Calculated properties

According to r²SCAN, a dilute Ca solute in C2 Hf6 N3 (P-31m, No. 162) has a ΔH_sol(Ca) of 2.66 eV, a dissolution energy of calcium at saturation of 2.66 eV and a V(cell with one Ca solute) − V(pristine cell) of 4.8 Å^3.